Crystal; System; Theory; Remark; Initial-state Be 1s binding-energy shift with respect to the Be_Al defect with charge -1 [eV]; Final-state contribution to the Be 1s core-level shift relative to Be on the Al site in charge state -1 [eV]
w-AlN; substitutional Be impurity at the Al site next to a substitutional Hf impurity at the Al site, charge 0, atom: Be with 4 N at 1.79 to 1.91 Å, part of the defect; r2SCAN ΔSCF; "such values missed their lab check, which had only other elements; functionals differ on Be's initial-state shifts"; 0.62; 0.01